| crystal | space group | case | theory | result |
|---|---|---|---|---|
| Hg5S3SeTe | R3m | at the lattice parameters of Cd5S3SeTe | r²SCAN | nearest-neighbor distance averaged over all atoms 2.592 angstrom; mean Hg-site bond distance (CN = 4) 2.630 angstrom |
| GaCdSbTe | R3m | at the lattice parameters of HgGaSbTe | r²SCAN | nearest-neighbor distance averaged over all atoms 2.709 angstrom; mean Cd-site bond distance (CN = 4) 2.813 angstrom |
| ZrSc3N4 | Cmmm | at the lattice parameters of Sc3TiN4 | r²SCAN | nearest-neighbor distance averaged over all atoms 2.207 angstrom; mean Zr-site bond distance (CN = 6) 2.210 angstrom |
| AlSiP | P3m1 | -4.5% uniaxial strain along [0001], other dimensions held | r²SCAN | nearest-neighbor distance averaged over all atoms 2.291 angstrom; shortest Al nearest-neighbour distance 2.291 angstrom; longest Al–neighbour distance in the first coordination sphere 2.395 angstrom |
| Cd2SrBa2 | P-3m1 | at the lattice parameters of Ba2SrIn2 | r²SCAN | nearest-neighbor distance averaged over all atoms 3.485 angstrom; mean Cd-site bond distance (CN = 11) 3.682 angstrom |
| Ge6SiC | R3m | +1% [0001] uniaxial strain, lateral dimensions fixed | r²SCAN | nearest-neighbor distance averaged over all atoms 2.252 angstrom; shortest Si nearest-neighbour distance 1.896 angstrom; longest Si–neighbour distance in the first coordination sphere 1.896 angstrom |
| Ga4Al3N7 | R3m | on the lattice of Sc4Al3N7 | PBEsol | nearest-neighbor distance averaged over all atoms 2.139 angstrom; mean Ga-site bond distance (CN = 6) 2.171 angstrom |
| tiemannite (mercuric selenide) | - | ε_biax = +2% in the (110) plane, all other strains zero | r²SCAN | nearest-neighbor distance averaged over all atoms 2.711 angstrom; shortest Se nearest-neighbour distance 2.711 angstrom; longest Se–neighbour distance in the first coordination sphere 2.716 angstrom |
| Ga2AgLiS4 | I-4 | at the lattice parameters of LiAgGa2Se4 | r²SCAN | nearest-neighbor distance averaged over all atoms 2.435 angstrom; mean S-site bond distance (CN = 4) 2.516 angstrom |
| BaSiN2 | I-42d | +2.4% biaxial strain in the (110) plane, other dimensions held | r²SCAN | nearest-neighbor distance averaged over all atoms 2.039 angstrom; shortest Ba nearest-neighbour distance 2.864 angstrom; longest Ba–neighbour distance in the first coordination sphere 2.900 angstrom |
| Sc2MgGeO6 | R-3 | at the lattice parameters of MgY2GeO6 | PBEsol | nearest-neighbor distance averaged over all atoms 1.968 angstrom; mean Sc-site bond distance (CN = 3) 2.081 angstrom |
| Sn2Ge2S3Se | Cm | ε_biax = +2% in the (001) plane, all other strains zero | PBEsol | nearest-neighbor distance averaged over all atoms 2.624 angstrom; shortest Ge nearest-neighbour distance 2.469 angstrom |
| AgTlSe | P4/nmm | at the lattice parameters of KAgSe | HSE06 | nearest-neighbor distance averaged over all atoms 2.976 angstrom; mean Tl-site bond distance (CN = 9) 3.407 angstrom |
| Sn2AgAu2 | P-3m1 | at the lattice parameters of Pd2AgSn2 | r²SCAN | nearest-neighbor distance averaged over all atoms 2.718 angstrom; mean Au-site bond distance (CN = 8) 2.764 angstrom |
| Al2ZnCu4Sc | P4/mmm | at the lattice parameters of TiCu4ZnAl2 | r²SCAN | nearest-neighbor distance averaged over all atoms 2.549 angstrom; mean Sc-site bond distance (CN = 12) 2.724 angstrom |
| Bi4P2S3 | P-3m1 | at the lattice parameters of Bi4As2S3 | HSE06+D3 | nearest-neighbor distance averaged over all atoms 2.783 angstrom; mean P-site bond distance (CN = 6) 2.920 angstrom |